Simulation summary

We ran r2SCAN + T-matrix and Boltzmann transport on interstitial Ni in 4H-SiC in P63mc (4H polytype, charge +1, 1 unpaired electron, no free-carrier scattering, 1e20 defects/cm³, averaged over directions) (remark: this method missed its lab check on dopants that give free carriers; the defect's scattering is probably a little low; leaves out scattering by the defect's spin or reorientation; rough, as its electronic state depends on the k-points) and found that its suppression of the phonon thermal conductivity at 300 K is 63 % and its added lattice thermal resistivity Δ(1/κ_L) at 300 K is 4.0 m K/kW.
When Te_{C} in diamond (C) (charge +1, 1 unpaired electron, no free-carrier scattering, 1e20 defects/cm³) is calculated with HSE06 (partly with r2SCAN force constants) + T-matrix and Boltzmann transport (remark: the same calculation in r2SCAN missed its lab check on dopants that give free carriers; leaves out scattering by the defect's spin or reorientation; from a small supercell, whose images affect the defect strongly), the suppression of the phonon thermal conductivity at 300 K is 87 % and the added lattice thermal resistivity Δ(1/κ_L) at 300 K is 2.6 m K/kW.
We ran r2SCAN + T-matrix and Boltzmann transport on interstitial Cu in MgO in Fm-3m (charge +2, 1 unpaired electron, no free-carrier scattering, 1e20 defects/cm³) (remark: this method missed its lab check on dopants that give free carriers; the defect's scattering is probably a little low; leaves out scattering by the defect's spin or reorientation; may not be converged in the phonon mesh) and found that its suppression of the phonon thermal conductivity at 300 K is 44 % and its added lattice thermal resistivity Δ(1/κ_L) at 300 K is 15 m K/kW.
When Mg_{i} in AlSb (charge +2, no free-carrier scattering, 1e20 defects/cm³) is calculated with r2SCAN + T-matrix and Boltzmann transport (remark: this method missed its lab check on dopants that give free carriers; the defect's scattering is probably a little low), the suppression of the phonon thermal conductivity at 300 K is 41 % and the added lattice thermal resistivity Δ(1/κ_L) at 300 K is 11 m K/kW.